Computed values

## tetragonal AlPtIrTi (#119)
r²SCAN results
K0: 234 GPa